Formula & System & Functional & Remark & Energy change of reaction, separated reactants to products after desorption [eV] & ΔE$_{rxn}$ (separated reactants → separated products, most favourable site found) [eV] & Reaction energy with products still adsorbed, relative to the separated reactants [eV] \\
\hline
hydroxylated hexagonal La2O3(0001), with 10.0 OH per nm² & etch step *La + *OH + HBr(g) → *La-Br + H2O(g) (HBr turning OH into H2O), surface area of 1.20 nm² per cell & RPBE//r2SCAN+rVV10 & not checked against measurements; the surface has many forms, and lower ones may exist; the surface is metastable, as it has a lower form & -1.08 & -1.07 & -1.11 \\